Computed values

r2SCAN run on BaMg5Sn2 in P4/mmm finished: mass density = 3.61 g/cc, ΔE vs. competing phases = 114 meV/atom, atomization energy per atom = 2.38 eV per atom, Fermi-level density of states = 0.32 per eV per atom
r2SCAN run on Nb2ReB2 in P4/mbm finished: mass density = 10.90 g/cc, ΔE vs. competing phases = -36 meV/atom, atomization energy per atom = 7.29 eV per atom, Fermi-level density of states = 0.31 per eV per atom
r2SCAN run on Ba5Co5O14 in P-3m1 finished: mass density = 6.13 g/cc, ΔE vs. competing phases = -3 meV/atom, atomization energy per atom = 5.13 eV per atom
r2SCAN+U+rVV10 run on ZnMnCl4 in R-3m finished: mass density = 3.32 g/cc, ΔE vs. competing phases = 14 meV/atom
r2SCANh run on Pr2Zr2O7 in Fd-3m finished: mass density = 6.17 g/cc, ΔE vs. competing phases = -43 meV/atom; vs experimental value: density = 6270 kg/m³
r2SCAN run on ThCr2Si2-type LaCo2Si2 in I4/mmm finished: mass density = 6.40 g/cc, ΔE vs. competing phases = -67 meV/atom, atomization energy per atom = 5.20 eV per atom, Fermi-level density of states = 0.58 per eV per atom
r2SCAN run on Ti3N2 in R-3c finished: mass density = 5.12 g/cc, ΔE vs. competing phases = 55 meV/atom, atomization energy per atom = 6.35 eV per atom, Fermi-level density of states = 0.39 per eV per atom
r2SCAN run on K2RuCl6 in C2/m finished: mass density = 2.77 g/cc, ΔE vs. competing phases = -67 meV/atom, atomization energy per atom = 3.24 eV per atom; vs experimental value: K2RuCl6 (Fm-3m): density = 2.782 g/cm³
r2SCAN+rVV10 run on Ca3SnTe4 in R-3m finished: mass density = 4.84 g/cc, ΔE vs. competing phases = 26 meV/atom, atomization energy per atom = 4.01 eV per atom
r2SCAN+rVV10 run on CuGeAsS in Pca21 finished: mass density = 5.09 g/cc, ΔE vs. competing phases = 21 meV/atom, atomization energy per atom = 3.82 eV per atom
r2SCAN run on SrCrO4 (strontium chromate) in P21/c finished: mass density = 3.93 g/cc, ΔE vs. competing phases = -166 meV/atom, atomization energy per atom = 5.31 eV per atom; vs experimental value: density = 3.9 g/cm³
r2SCAN+rVV10 run on InSiSe3 in R-3 finished: mass density = 5.05 g/cc, ΔE vs. competing phases = -53 meV/atom, atomization energy per atom = 3.73 eV per atom